DFT results

| Crystal | Case | Method | Remark | Nuclear quadrupole coupling constant C_Q of ¹⁷O [MHz] |
|---|---|---|---|---|
| amorphous InGaZnO4 | O atom (bonded to 2 In and 2 Zn; 3.55 Å from the defect) at interstitial H (charge -1; as a hydroxyl; nearest metals Ga at 2.2 Å, Ga at 2.5 Å, Ga at 2.7 Å, Zn at 2.8 Å and In at 3.0 Å) | LAK on r2SCAN geometries | such values missed their lab check; a learned potential made the glass; metals trap two of the electrons, and in HSE06 such forms are almost never as stable as charge +1; includes a lasting rearrangement of the glass | 1.48 |